First-principles data

lead cadmium sulfide Pb3CdS4 (R-3m); DFT (PBEsol) (remark: doubtful); electron effective mass m* 0.24 m_e
ZnLu2O4 (I4/mmm); DFT (PBEsol); electron effective mass m* 0.33 m_e
hexagonal BaCl2, -0.5% [11-20] uniaxial strain; DFT (PBEsol); electron effective mass m* 0.59 m_e
B3P2As (Cm); DFT (LDA); electron effective mass m* 0.33 m_e
Ba2SrZr2Nb2O12 (R-3m); DFT (PBE) (remark: doubtful: the result may have an error that comes from the set-up or the analysis); electron effective mass m* 0.60 m_e
TiSn2GeO8 (Cmm2), at the lattice parameters of HfSn2GeO8; DFT (PBE) (remark: doubtful); electron effective mass m* 0.28 m_e
2H-WS2, +3% equibiaxial strain in (0001); LDA (VWN); electron effective mass m* 0.43 m_e
GeSi5C6 (P31m), +1% equibiaxial strain in (10-10); DFT (PBE); electron effective mass m* 0.37 m_e
In3P2As (Imm2); PBE+D3(BJ); electron effective mass m* 0.03 m_e
stishovite (SiO2) (P42/mnm); DFT (PBEsol); electron effective mass m* 0.43 m_e; vs experiment: SiO2 (amorphous): electron mass 0.5 m_e (film, tunnelling effective mass, thermally grown thin oxide, Fowler-Nordheim tunnelling)
ordered W0.75Mo0.25Se2 (P-6m2); GFN1-xTB (tight binding) (remark: doubtful); electron effective mass m* 0.93 m_e
Te6O11Br2 (Cmcm), [001]–[010] shear strain: +4.5%; DFT (PBE); electron effective mass m* 0.93 m_e